Calculated properties

When the Cu(111)–CdF2(111) interface is calculated with r2SCAN+rVV10 with HSE06 band edges, the Schottky barrier Φ_n is 0.676 eV.

When a bcc Nb(100) contact to tetragonal ZnGa2S4(100) is calculated with r2SCAN+rVV10 with HSE06 band edges (remark: this method failed a lab check: a barrier's change between two metals on one substrate), the Schottky barrier Φ_n is 1.62 eV and the Schottky barrier Φ_p is 1.96 eV.

We ran r2SCAN+rVV10 with HSE06 band edges on Ta(110) on HfO2(001) (tetragonal zirconia structure) and found that its Schottky barrier Φ_n is 1.63 eV.

When the Al3Sc(111)–β-gallia-type Al2O3(100) interface is calculated with r2SCAN+rVV10 with HSE06 band edges, the Schottky barrier Φ_n is 2.69 eV.

When a fcc Pd(111) contact to orthorhombic ScAlO3(100) is calculated with r2SCAN+rVV10 with HSE06 band edges (remark: this method failed a lab check: a barrier's change between two metals on one substrate), the Schottky barrier Φ_n is 2.97 eV and the Schottky barrier Φ_p is 3.56 eV.

When the Al3Sc(111)–MgO(110) interface is calculated with r2SCAN+rVV10 with HSE06 band edges, the Schottky barrier Φ_n is 2.24 eV.

When a fcc Au(111) contact to orthorhombic InS(010) is calculated with r2SCAN+rVV10 with HSE06 band edges (remark: this method failed a lab check: a barrier's change between two metals on one substrate), the Schottky barrier Φ_n is 0.954 eV and the Schottky barrier Φ_p is 0.933 eV.

We ran r2SCAN with hybrid band edges on the interface between Nb2Zr2O9 and 4H-SiC (remark: a learned potential made the glass; this method failed a lab check: barrier for electrons) and found that its CBM of Nb2Zr2O9 relative to 4H-SiC is -0.123 eV.

We ran r2SCAN+rVV10 with HSE06 band edges on a tetragonal TaO2(101) contact to cubic Si(111) (remark: this method failed a lab check: a barrier's change between two metals on one substrate) and found that its Schottky barrier Φ_n is 0.635 eV and its Schottky barrier Φ_p is 0.480 eV.

When a fcc Ag(111) contact to hexagonal InGaO3(0001) is calculated with r2SCAN+rVV10 with HSE06 band edges (remark: this method failed a lab check: a barrier's change between two metals on one substrate), the Schottky barrier Φ_n is -0.560 eV and the Schottky barrier Φ_p is 3.86 eV.

When Fm-3m Cu(110) on C2/c Nb2O5(100) is calculated with r2SCAN+rVV10 with HSE06 band edges (remark: this method failed a lab check: a barrier's change between two metals on one substrate), the Schottky barrier Φ_n is 0.205 eV and the Schottky barrier Φ_p is 3.90 eV.

We ran r2SCAN+rVV10 with HSE06 band edges on GaSe monolayer in contact with PdBi2 (remark: this method failed a lab check: a barrier's change between two contacts, against spectra) and found that its Schottky barrier Φ_n is 0.513 eV and its Schottky barrier Φ_p is 2.47 eV.

We ran r2SCAN+rVV10 with HSE06 band edges on I4/mmm MoSi2(001) on I-4 ZnGa2Se4(001) (remark: this method failed a lab check: a barrier's change between two metals on one substrate) and found that its Schottky barrier Φ_n is 0.791 eV and its Schottky barrier Φ_p is 1.64 eV.

We ran r2SCAN+rVV10 with HSE06 band edges on Cmmm BiTi8O7(010) on P21/c SrNb2O6(011) (remark: this method failed a lab check: a barrier's change between two metals on one substrate) and found that its Schottky barrier Φ_n is 0.644 eV and its Schottky barrier Φ_p is 3.87 eV.

When the Pd(001)–β-gallia-type Ga2O3(010) interface is calculated with r2SCAN+rVV10 with HSE06 band edges, the Schottky barrier Φ_n is 1.63 eV. Experiment gives Pd on Ga2O3 (β) a Schottky barrier for electrons of 1.29 eV (single crystal, (010) face, 300 K, I-V).

When a body-centered tetragonal In(101) contact to wurtz-stannite Cu2MgSiS4(010) is calculated with r2SCAN+rVV10 with HSE06 band edges (remark: this method failed a lab check: a barrier's change between two metals on one substrate), the Schottky barrier Φ_n is 1.53 eV and the Schottky barrier Φ_p is 1.58 eV.

When La/ZnS(001) is calculated with r2SCAN with HSE06 band edges (remark: this method failed a lab check: a barrier's change between two contacts on one III–V crystal; this method failed a lab check: a barrier's change between two nitrides or other such compounds on Si or Ge), the Schottky barrier Φ_n is 0.692 eV and the Schottky barrier Φ_p is 2.67 eV.

We ran r2SCAN+rVV10 with HSE06 band edges on an orthorhombic YSi(111) contact to cubic SrZrO3(110), fit 3 (remark: this method failed a lab check: a barrier's change between two metals on one substrate) and found that its Schottky barrier Φ_n is 0.501 eV and its Schottky barrier Φ_p is 4.35 eV.

We ran r2SCAN+rVV10 with HSE06 band edges on a tetragonal Nb4O5(100) contact to cubic RuSi(110) (remark: this method failed a lab check: a barrier's change between two metals on one substrate) and found that its Schottky barrier Φ_n is 0.447 eV and its Schottky barrier Φ_p is 0.249 eV.

We ran r2SCAN+rVV10 with HSE06 band edges on an α-Pt2Si(101) contact to orthorhombic GeF2(101) (remark: this method failed a lab check: a barrier's change between two metals on one substrate) and found that its Schottky barrier Φ_n is 1.48 eV and its Schottky barrier Φ_p is 3.66 eV.

We ran r2SCAN+rVV10 with HSE06 band edges on Fm-3m Pd(111) on P-3m1 Ba5Ta4O15(0001), fit 2 (remark: this method failed a lab check: a barrier's change between two metals on one substrate) and found that its Schottky barrier Φ_n is 1.57 eV and its Schottky barrier Φ_p is 2.78 eV.

When GaSe monolayer in contact with TaC(100) is calculated with r2SCAN+rVV10 with HSE06 band edges (remark: this method failed a lab check: a barrier's change between two contacts, against spectra), the Schottky barrier Φ_n is 0.392 eV and the Schottky barrier Φ_p is 2.60 eV.

When HfSi on ZnTe(110) is calculated with r2SCAN with HSE06 band edges (remark: this method failed a lab check: a barrier's change between two contacts on one III–V crystal; this method failed a lab check: a barrier's change between two nitrides or other such compounds on Si or Ge), the Schottky barrier Φ_n is 0.885 eV and the Schottky barrier Φ_p is 1.07 eV.

When LaSi/Si(110) is calculated with r2SCAN with HSE06 band edges, the Schottky barrier Φ_n is 0.512 eV and the Schottky barrier Φ_p is 0.607 eV.